| compound | symmetry | functional | distance between the nearest copper and zinc atoms [Å] | closest Cu–Cu contact distance [Å] | distance between the nearest barium and copper atoms [Å] |
|---|---|---|---|---|---|
| BaCu₃Zn | P2₁/m, monoclinic | r²SCAN | 2.41 | 2.43 | 3.35 |